Calculated properties

- a-Al2O3 (7.2 OH/nm²), reaction [C2H5O]* + Mo(PhEt)2 → [C2H5O]Mo(PhEt)* + PhEt (Mo(PhEt)2 = bis(ethylbenzene)molybdenum) at a full inhibitor layer of ethanol (bound by EtOH + OH* → C2H5O* + H2O; 5.4 per nm²), less one molecule per cell,, 10 Pa gas pressure, 1.11 nm² cell: transition-state theory on HSE06-D3(BJ)//r²SCAN+rVV10 (remark: not checked against measurements; crowded by its periodic images; from a constrained structure, not a true saddle; one patch of a glass that a learned potential made; the slab has a lower form; the top may be a constrained point on the way into the layer; with estimated vibrations) Arrhenius activation energy of the reaction from the adsorbed state (250 °C) 3.13 eV, log10 of the rate constant of the reaction from the adsorbed state in s⁻¹ (250 °C) -17.9
- a-SiO2 (4.1 OH/nm²), reaction [C4H9O3P]H* + HfCl4 → [C4H9O3P]HfCl3* + HCl at a full inhibitor layer of butylphosphonic acid (bound by BuPO3H2 + OH* → PC4H10O3* + H2O; 3.4 per nm²), 10 Pa gas pressure, 1.45 nm² cell: transition-state theory on r²SCAN+rVV10 (remark: not checked against measurements; an unconfirmed saddle; one patch of a glass that a learned potential made; the slab has a lower form; with estimated vibrations) Arrhenius activation energy of the reaction from the adsorbed state (250 °C) 0.86 eV, log10 of the prefactor of the reaction from the adsorbed state in s⁻¹ (250 °C) 13.1, log10 of the rate constant of the reaction from the adsorbed state in s⁻¹ (250 °C) 4.8, log10 of the reaction probability per collision (250 °C) 0.0
- amorphous Si3N4 with 4.3 NH2 and 4.3 NH per nm², reaction pyrrole → NC4H4* + H* (by N-H scission, opening one of the surface's Si-N bonds), 1.16 nm² cell, gas at 10 Pa: transition-state theory on HSE06-D3(BJ)//r²SCAN+rVV10 (remark: r2SCAN+rVV10 missed its lab check on sticking probabilities; a lower path may exist; its edge-sharing tetrahedra may be unusually reactive; one patch of a glass that a learned potential made; the slab has a lower form) Arrhenius activation energy of the reaction from the adsorbed state (250 °C) 1.47 eV, log10 of the rate constant of the reaction from the adsorbed state in s⁻¹ (250 °C) -1.6, log10 of the reverse rate constant in s⁻¹ (250 °C) 0.8, log10 of the forward rate per site in s⁻¹, ignoring the reverse reaction (250 °C) -6.1
- bare Cu(111), reaction CH3O3S* + H2O → MeSO3H + OH* at a full inhibitor layer of methanesulfonic acid (bound by MeSO3H → CH3SO3* + ½ H2; 5.4 per nm²), 1.48 nm² cell, gas at 10 Pa: transition-state theory on optB88-vdW//r²SCAN+rVV10 (remark: r2SCAN+rVV10 missed its lab check on layers' densities and losses; includes a rearrangement of the surface; other bonds change too) Arrhenius activation energy of the reaction from the adsorbed state (250 °C) 0.50 eV, log10 of the rate constant of the reaction from the adsorbed state in s⁻¹ (250 °C) 8.3
- clean W(110), reaction Hf(NMe2)4 → Hf(NMe2)3* + NMe2* (Hf(NMe2)4 = tetrakis(dimethylamido)hafnium) at a full inhibitor layer of trichloro(propyl)silane (bound by Si(nPr)Cl3 → SiC3H7* + 3 Cl*; 1.3 per nm²), 10 Pa gas pressure, 1.48 nm² cell: transition-state theory on optB88-vdW//r²SCAN+rVV10 (remark: not checked against measurements; from a constrained structure, not a true saddle; the inhibitors move aside, over an unknown barrier; with estimated vibrations) Arrhenius activation energy of the reaction from the adsorbed state (250 °C) 0.25 eV, log10 of the rate constant of the reaction from the adsorbed state in s⁻¹ (250 °C) 10.4, log10 of the reverse rate constant in s⁻¹ (250 °C) 4.6, log10 of the forward rate per site in s⁻¹, ignoring the reverse reaction (250 °C) 4.1
- a-HfO2 (6.7 OH/nm²), reaction [C4H10O3P]H* + HfCp(NMe2)3 → [C4H10O3P]Hf(C5H5)(NMe2)2* + HNMe2 (HfCp(NMe2)3 = (cyclopentadienyl)tris(dimethylamido)hafnium) at a full inhibitor layer of butylphosphonic acid (bound by BuPO3H2 + OH* → PC4H10O3* + H2O; 3.3 per nm²), 10 Pa gas pressure, 1.19 nm² cell: transition-state theory on rev-vdW-DF2//r²SCAN+rVV10 (remark: not checked against measurements; from a constrained structure, not a true saddle; one patch of a glass that a learned potential made; the top may be a constrained point on the way into the layer; with estimated vibrations) Arrhenius activation energy of the reaction from the adsorbed state (250 °C) 0.27 eV, log10 of the rate constant of the reaction from the adsorbed state in s⁻¹ (250 °C) 5.4, log10 of the reaction probability per collision (250 °C) -7.7
- clean Mo(110), reaction HfCl4 → HfCl3* + Cl* at a full inhibitor layer of 3-hexyne (bound by hexyne → C6H9* + ½ H2; 3.3 per nm²), less one molecule per cell,, 10 Pa gas pressure, 1.54 nm² cell: transition-state theory on rev-vdW-DF2//r²SCAN+rVV10 (remark: not checked against measurements; from a constrained structure, not a true saddle; the rate leaves out the wait in a deeper state, so may be far too fast; the top may be a constrained point on the way into the layer; with estimated vibrations) Arrhenius activation energy of the reaction from the adsorbed state (250 °C) 0.36 eV, log10 of the rate constant of the reaction from the adsorbed state in s⁻¹ (250 °C) 9.4, log10 of the reverse rate constant in s⁻¹ (250 °C) -2.7, log10 of the reaction probability per collision (250 °C) -3.9
- clean Ru(0001), reaction Ru(EtCp)2 → C14H17Ru* + H* (by C-H scission; Ru(EtCp)2 = bis(ethylcyclopentadienyl)ruthenium) at a full inhibitor layer of hexafluoroacetylacetone (enol) (bound by Hhfac → C5HO2F6* + ½ H2; 2.5 per nm²), 10 Pa gas pressure, 1.57 nm² cell: transition-state theory on r²SCAN+rVV10 (remark: not checked against measurements; the inhibitors move aside, over an unknown barrier; with estimated vibrations) Arrhenius activation energy of the reaction from the adsorbed state (250 °C) 0.63 eV, log10 of the prefactor of the reaction from the adsorbed state in s⁻¹ (250 °C) 12.8, log10 of the rate constant of the reaction from the adsorbed state in s⁻¹ (250 °C) 6.7, log10 of the reverse rate constant in s⁻¹ (250 °C) 5.7, log10 of the reaction probability per collision (250 °C) -5.5
- (0001) surface of cobalt with all fcc hollow sites occupied by hydrogen atoms, reaction H2 → H* + H*, 10 Pa gas pressure, 0.84 nm² cell: transition-state theory on optB88-vdW//r²SCAN+rVV10 (remark: r2SCAN+rVV10 missed its lab check on barriers) Arrhenius activation energy of the reaction from the adsorbed state (250 °C) 1.45 eV, log10 of the rate constant of the reaction from the adsorbed state in s⁻¹ (250 °C) -4.9, log10 of the reverse rate constant in s⁻¹ (250 °C) 12.7, log10 of the reaction probability per collision (250 °C) -16.6